Calculated properties

Task: estimate the r2SCAN+rVV10 result for K2LaPuSe4 [P2/m].
Answer: hole eff. mass (a direction) 5.4 m_e, hole effective mass along the b axis 8.4 m_e and out-of-plane hole effective mass (⊥ ab) 47 m_e

Q: What does r2SCAN meta-GGA give for trigonal Ca6Cl2HN3 [P-3m1, #164]?
A: The effective hole mass parallel to the ab plane is 4.5 m_e.

Task: estimate the r2SCAN meta-GGA result for marcasite-type RuSb2.
Answer: hole effective mass along the b axis 0.36 m_e, hole eff. mass (a direction) 0.39 m_e and hole effective mass along the c axis 0.67 m_e

Task: estimate the r2SCAN+U result for orthorhombic CrCsF6In2 [Pnnm, #58].
Answer: hole eff. mass (a direction) 3.2 m_e, hole effective mass along the c axis 8.1 m_e and hole effective mass along the b axis 15 m_e

Q: What does r2SCAN+rVV10 give for orthorhombic Ba2HfS3Se [Immm, #71]?
A: The hole effective mass along the c axis is 0.58 m_e, the hole effective mass along the b axis is 1.3 m_e and the hole eff. mass (a direction) is 1.8 m_e.

Q: What does r2SCAN+U+rVV10 give for monoclinic CoCs2O4Pd [C2/m, #12]?
A: The effective mass of holes normal to the (100) plane is 1.2 m_e.

Task: estimate the r2SCAN meta-GGA result for monoclinic F11NaPdZr2 [C2/m, #12].
Answer: hole effective mass along the c axis 33 m_e and hole effective mass along the b axis 41 m_e

Task: estimate the r2SCAN meta-GGA result for Li2TlAlO4 [I-42m].
Answer: effective hole mass parallel to the ab plane 2.5 m_e and hole effective mass along the c axis 6.0 m_e

Q: What does r2SCAN+U give for triclinic O2V [P1, #1]?
A: The hole effective mass at 18° from [110] is 6.1 m_e, the hole effective mass at 5° from [1−11] is 7.0 m_e and the hole effective mass at 12° from [10−1] is 10 m_e.

Task: estimate the HSE06 hybrid DFT result for monoclinic Fe2InO4 [C2/m, #12].
Answer: m_h* 8.5 m_e, smallest principal hole effective mass 3.8 m_e, m_dh* 8.9 m_e and hole effective density of states (Nv) at 300 K 6.7e+20 cm^-3

Q: What does r2SCAN meta-GGA give for monoclinic Eu(CH3ON)2(HCO2)3 [C2, #5]?
A: The effective mass of holes at 23° to the ab-plane normal is 4.8 m_e, the hole effective mass along the b axis is 23 m_e and the hole effective mass along [10−1] is 28 m_e.

Task: estimate the r2SCAN meta-GGA result for monoclinic F4FrHg [C2/c, #15].
Answer: hole effective mass along the b axis 4.3 m_e, hole effective mass along the c axis 4.7 m_e and effective mass of holes normal to the (100) plane 10 m_e

Q: What does r2SCAN meta-GGA give for monoclinic Li3Se6TbY2 [C2/m, #12]?
A: The out-of-plane hole effective mass (⊥ ab) is 0.35 m_e, the hole eff. mass (a direction) is 1.9 m_e and the hole effective mass along the b axis is 1.9 m_e.

Task: estimate the r2SCAN+rVV10 result for monoclinic CrGeS3 [P2_1/m, #11].
Answer: m* of holes at 22° from the a-axis 0.92 m_e, hole effective mass along the b axis 1.7 m_e and hole effective mass at 12° from [101] 3.4 m_e

Q: What does r2SCAN+rVV10 give for monoclinic C12H8N4O14Pr2 [C2/c, #15]?
A: The m_h* (6° from c) is 2.5 m_e, the hole effective mass along the b axis is 4.4 m_e and the hole effective mass m_h* at 6° from the (100) normal is 10 m_e.

Q: What does r2SCAN+rVV10 give for BaMgCdBr6 [P-31c]?
A: The effective hole mass parallel to the ab plane is 4.4 m_e and the hole effective mass along the c axis is 13 m_e.